CrZr31O15N33 (space group P1, No. 1) / r²SCAN / computed band gap: 0.8 eV
Li4Ho3ScTe8 (space group P3m1) / r²SCAN+rVV10 / G: 10 GPa / Young's modulus: 27 GPa
CuCd26Se26At (space group F-43m, No. 216) / HSEsol / computed band gap: 1.1 eV
Cs2LaSb4O12F (space group R-3, No. 148) / r²SCAN+rVV10 / formation enthalpy: -2.1 eV/atom
(010) La2SnBi surface (space group Cmcm, No. 63) / RPBE / RPBE molecular adsorption energy of N2: -0.14 eV
Ti2NbO6 (space group P42/mnm, No. 136) / r²SCAN+U / maximum local moment m_max: 0.33 μB / magnetic polarization J: 0.12 T / Fermi-level spin polarization magnitude: 100 % / ferromagnetic stabilization energy relative to the lowest competing magnetic order: 23 meV per magnetic atom
ZnSBr2 (space group P2, No. 3) / r²SCAN / volume per atom: 34 Å³ per atom
(103) LaBe2Ge2 surface (space group I4/mmm, No. 139) / r²SCAN (remark: on (103), C next to Be, H to Ge and La) / energy of dissociatively adsorbed CH4 with adjacent fragments, using the r²SCAN functional: 0.48 eV
Ti3Hg2B4 (space group P-3m1, No. 164) / r²SCAN / computed band gap: 0.0 eV
rhombohedral AlV2O4 / r²SCAN (remark: the magnetic order is undecided) / maximum local moment m_max: 1.80 μB / magnetic polarization J: 0.00 T / Fermi-level spin polarization magnitude: 66 %
(0001) InIr(BO3)2 surface (space group R-3, No. 148), on: cation / r²SCAN (remark: with the H2O split) / adsorption energy E_ads of H2O on a surface metal or metalloid cation: -1.70 eV
Sr3Mg2As2Se2 (space group R-3m, No. 166) / HSE / computed smallest direct gap: 2.78 eV / computed Eg (with SOC): 2.05 eV